Simulation summary

Compound & Symmetry & Case & Method & Vacuum work function [eV] \\
\hline
EuCu2Sn2 & C2/m & (001) surface, ending in Sn over Cu & r²SCAN & 4.52 \\
(110)-oriented HoCd surface & Pm$\bar{3}$m, no. 221 & HoCd-terminated, with HoCd beneath & r²SCAN & 3.74 \\
(100)-oriented Mo$_{2}$MnB$_{2}$ surface & P4/mbm, no. 127 & Mn-terminated, with B beneath & r²SCAN & 3.95 \\
RhPb & P6/mmm & (10-10) surface, ending in RhPb over Pb & r²SCAN & 4.08 \\
(0001)-oriented Ge$_{5}$As$_{2}$Te$_{8}$ surface & P$\bar{3}$m1, no. 164 & Te-terminated, with As beneath & r²SCAN+rVV10 & 4.34 \\
(101)-oriented CaCu$_{2}$P$_{2}$ surface & I4/mmm, no. 139 & terminated by half a plane of Ca, with Cu beneath & r²SCAN & 1.97 \\
(100)-oriented LaCoGe$_{3}$ surface & I4mm, no. 107 & LaCoGe$_{3}$-terminated, with LaCoGe$_{3}$ beneath & r²SCAN & 3.96 \\
YNi2B2C & I4/mmm & (101) surface, ending in Y over Ni & r²SCAN & 2.56 \\
(110)-oriented cubic Sc$_{3}$In surface & - & ScIn-terminated, with 2 Sc beneath & r²SCAN & 3.57 \\
(101)-oriented Ti$_{2}$Co$_{2}$Ir$_{2}$GaAl surface & P$\bar{4}$m2, no. 115 & terminated by 2 Ti, with 2 Ir beneath & r²SCAN & 3.15 \\
(20$\bar{1}$)-oriented Ba$_{3}$NiAu surface & C2/m, no. 12 & Ba-terminated, with Ba, Ba and Ni beneath & r²SCAN+rVV10 & 2.63 \\
cubic Zr2C & Fd-3m & (111) surface, ending in half a plane of C over 4 Zr & r²SCAN & 4.53 \\
antiperovskite Mn3NiN & Pm-3m & (100) surface, ending in Mn2N over MnNi & r²SCAN & 3.80 \\
C14 TaCo2 & P63/mmc & (10-11) surface, ending in half a plane of Co over 2 Co & r²SCAN & 4.24 \\
UFe3B2 & P6/mmm & (10-10) surface, ending in B over 2 Fe & r²SCAN & 5.00 \\
(101)-oriented CaAg$_{4}$ surface & I4/m, no. 87 & Ca-terminated, with Ag beneath & r²SCAN & 2.46 \\
(11$\bar{2}$0)-oriented La$_{2}$In surface & P$\bar{6}$m2, no. 187 & La$_{2}$In-terminated, with La$_{2}$In beneath & r²SCAN & 3.23 \\
Y7Rh3 & P63mc & (0001) surface, ending in 3 Y over 3 Y and 3 Rh & r²SCAN & 2.73 \\
(110)-oriented HfTiN surface & Cmmm, no. 65 & terminated by half a plane of Ti, with N beneath & r²SCAN & 3.35 \\
(001)-oriented Mg$_{5}$Rh$_{4}$Au surface & P4/mmm, no. 123 & Mg-terminated, with Rh beneath & r²SCAN & 3.16 \\
(100)-oriented Zr$_{5}$AlSn$_{2}$ surface & I4/mcm, no. 140 & Zr-terminated, with Sn beneath & r²SCAN & 4.08 \\
(110)-oriented Sc$_{6}$Sn$_{2}$O surface & Fm$\bar{3}$m, no. 225 & terminated by half a plane of Sc, with Sc$_{2}$Sn$_{2}$O beneath & r²SCAN & 3.31 \\
CaZn2Si2 & I4/mmm & (101) surface, ending in Ca over Zn & r²SCAN & 2.59 \\
(01$\bar{1}$2)-oriented Mg$_{2}$Ni$_{3}$Si surface & R$\bar{3}$m, no. 166 & Mg-terminated, with 2 Ni beneath & r²SCAN & 3.65 \\